Calculated properties

a substrate-free HfO<sub>2</sub> film with a thickness of 6 cation layers, cut parallel to the (001) plane of the polar Pca21 crystal (polar axis c, 1×2 cell, with 2 × (OH⁻ added on the positive face and H⁺ added on the negative face), doped with 1 Ca for Hf and 1 O vacancy per 52 Å² cell, dopants in the outermost cation layer at the polarization's positive face) was studied in r²SCAN on r²SCAN+rVV10 geometries (remark: not checked against measurements), where its solution energy (taking up rock-salt CaO and giving off monoclinic HfO2) equals -0.600 eV per Ca. Within B2GP-PLYP-D3(BJ)//ωB97X-D3(BJ), dissociative electron attachment to gas-phase WCl(NH<sub>2</sub>) forming NH<sub>2</sub>⁻ and WCl (remark: not checked against measurements; a ground state's spin is unsure) is found to have a thermodynamic threshold (T = 0 K) of 3.61 eV.